Computed values

When Cd on In's site in bixbyite In2O3 in Ia-3 (charge 0, spin 1/2, on the In site with 6 O at a mean 2.19 Å, about C2 symmetry, nucleus: In with 6 O at 2.17 to 2.19 Å, 2.19 Å from the atom with the most spin, mean of 2 alike) is calculated with PBEsol on HSE06 geometries, the ¹¹⁵In nuclear quadrupole coupling constant is 152 MHz and the Voronoi atomic spin population ρ is 0.000 electrons.
We ran DD-PBE0 on HSE06 geometries on the Li<sub>Zn</sub>–Ga<sub>Zn</sub> center in InGaZnO<sub>4</sub> in No. 10 (Ga and Zn ordered in rows, charge +1, spin 1/2, about C1 symmetry, nucleus: In with 6 O at 2.15 to 2.26 Å, 3.11 Å from the atom with the most spin) and found that its ¹¹⁵In nuclear quadrupole coupling constant is 206 MHz and its Voronoi atomic spin population ρ is -0.003 electrons.